{"compound": "bare monoclinic HfO2(-111)", "system": "one impact of a neutral 50 eV Ne atom, incident along the normal, aimed at a point 0.1 Å from the highest Hf atom, on a line that passes 1.69 Å from O at the top and 0.10 Å from Hf 0.9 Å below the top, slab at 0 K", "method": "r²SCAN molecular dynamics", "remark": "the pseudopotentials make the closest collision's repulsion too high; one trajectory, not a mean", "largest depth attained by Ne along the inward normal from the uppermost host atom (negative above it) [Å]": -0.22, "projectile–Hf distance of closest approach [Å]": 1.15, "projectile–O distance of closest approach [Å]": 1.78, "peak recoil kinetic energy of any single O atom in the slab [eV]": 2.05, "peak recoil kinetic energy of any single Hf atom in the slab [eV]": 16.45}